AuCrS4 [P2/m], at 600 K by r2SCAN meta-GGA → median velocity of phonons carrying heat along the worst-conducting direction 1.5 km/s, κ-weighted median phonon lifetime for transport along the least conductive direction 12 ps
thermessaite (K2Al(SO4)F3), at 300 K by r2SCAN meta-GGA → median velocity of phonons carrying heat along the worst-conducting direction 2.0 km/s, κ-weighted median phonon lifetime for transport along the least conductive direction 3.3 ps
SrCuCrS3 [P21/m], at 600 K by r2SCAN meta-GGA → median velocity of phonons carrying heat along the worst-conducting direction 2.2 km/s, κ-weighted median phonon lifetime for transport along the least conductive direction 8.2 ps
NdCrS3 [Pnma], at 600 K by r2SCAN meta-GGA → median group velocity of heat-carrying phonons along the direction of highest thermal conductivity 2.0 km/s, median lifetime of heat-carrying phonons along the direction of highest thermal conductivity 3.1 ps